Within r2SCAN+rVV10, anatase TiO2 with 1 Ti replaced by Sn in a supercell of 8 formula units (stress-free, space group P-42m) (remark: not checked against measurements) is found to have an average Ti bond length of 1.949 Å, an effective coordination number of Ti of 5.9, an average Sn bond length of 2.032 Å and an effective coordination number of Sn of 6. Within r2SCAN+rVV10, La/F co-substituted anatase TiO2 with 1 La on the Ti sublattice and 1 F on the O sublattice per 8 f.u. (lowest arrangement found, stress-free, space group Cm) (remark: not checked against measurements; functionals give different space groups) is found to have an average Ti bond length of 1.938 Å, a min. Ti bond length of 1.832 Å, an effective coordination number of Ti of 5.8, a max. Ti displacement from ideal site of 0.33 Å, an average La bond length of 2.350 Å and a min. La bond length of 2.247 Å. Within r2SCAN+rVV10, TiO2 in the brookite structure with substitution of 1 Si for Ti per 8 f.u. (stress-free, space group P1) (remark: not checked against measurements; the brookite cell's phonons weren't tested) is found to have an average Ti bond length of 1.941 Å, an effective coordination number of Ti of 5.8, an average Si bond length of 1.797 Å and an effective coordination number of Si of 6. Within r2SCAN+rVV10, α-PbO2-type TiO2 with 2 Bi for Ti and 1 O vacancy in 12 formula units (lowest arrangement found, stress-free, space group P-1) (remark: not checked against measurements; the α-PbO2-type cell is partly reconstructed; the α-PbO2-type cell's phonons weren't tested) is found to have an average Ti bond length of 1.925 Å, an effective coordination number of Ti of 5.2, an average Bi bond length of 2.294 Å and an effective coordination number of Bi of 5.1. a perovskite SrTiO3/LaAlO3 (111) superlattice (1 and 1 cation planes in turn, stress-free, space group I-4) was studied in r2SCAN+rVV10 (remark: not checked against measurements; its symmetry isn't settled), where its average Ti bond length equals 1.949 Å, its min. Ti bond length equals 1.949 Å, its effective coordination number of Ti equals 6, its max. Ti displacement from ideal site equals 0.00 Å and its max. O displacement from ideal site equals 0.21 Å. Within r2SCAN+rVV10, rutile-phase TiO2 containing 4 Al in place of Ti and 2 vacant O sites per 8 formula units (lowest arrangement found, stress-free, space group P1) (remark: not checked against measurements; the rutile cell is probably only metastable) is found to have an average Ti bond length of 1.926 Å, a min. Ti bond length of 1.758 Å, an effective coordination number of Ti of 5.4, a max. Ti displacement from ideal site of 0.28 Å, an average Al bond length of 1.834 Å and a min. Al bond length of 1.752 Å. Within r2SCAN+rVV10, TiO2 in the brookite structure with substitution of 1 Si for Ti per 16 f.u. (stress-free, space group P1) (remark: not checked against measurements; the brookite cell's phonons weren't tested) is found to have an average Ti bond length of 1.941 Å, an effective coordination number of Ti of 5.8, an average Si bond length of 1.803 Å and an effective coordination number of Si of 6. Within r2SCAN+rVV10, Bi-substituted, oxygen-deficient TiO2 (α-PbO2 type, 2 Ti replaced and 1 O removed per 16 f.u.) (lowest arrangement found, stress-free, space group P1) (remark: not checked against measurements; the α-PbO2-type cell is partly reconstructed; the α-PbO2-type cell's phonons weren't tested) is found to have an average Ti bond length of 1.935 Å, an effective coordination number of Ti of 5.3, an average Bi bond length of 2.213 Å and an effective coordination number of Bi of 4.8. Within r2SCAN+rVV10, TiO2 in the brookite structure with substitution of 3 Si for Ti per 8 f.u. (one quasi-random cell, stress-free, space group P1) (remark: not checked against measurements; the brookite cell's phonons weren't tested) is found to have an average Ti bond length of 1.931 Å, an effective coordination number of Ti of 5.8, an average Si bond length of 1.797 Å and an effective coordination number of Si of 5.9. Within r2SCAN+rVV10, anatase TiO2 co-doped with 2 Al substituting for Ti and 2 interstitial Li per 8 formula units (lowest arrangement found, stress-free, space group P-4m2) (remark: not checked against measurements) is found to have an average Ti bond length of 1.948 Å, an effective coordination number of Ti of 6, an average Al bond length of 1.905 Å, an effective coordination number of Al of 6, an average Li bond length of 1.915 Å and an effective coordination number of Li of 4. Within r2SCAN+rVV10, anatase TiO2 with 1 N for O and 1 interstitial H in 16 formula units (lowest arrangement found, stress-free, space group Pm) (remark: not checked against measurements) is found to have an average Ti bond length of 1.948 Å, a min. Ti bond length of 1.885 Å, an effective coordination number of Ti of 5.9, a max. Ti displacement from ideal site of 0.04 Å, a max. O displacement from ideal site of 0.14 Å and a max. N displacement from ideal site of 0.37 Å. rutile TiO2 with 2 Ti replaced by Sc and 2 interstitial lithium in a supercell of 8 formula units (lowest arrangement found, stress-free, space group C2) was studied in r2SCAN+rVV10 (remark: not checked against measurements), where its average Ti bond length equals 1.933 Å, its min. Ti bond length equals 1.796 Å, its effective coordination number of Ti equals 5.3, its max. Ti displacement from ideal site equals 0.36 Å, its average Sc bond length equals 2.106 Å and its min. Sc bond length equals 2.066 Å.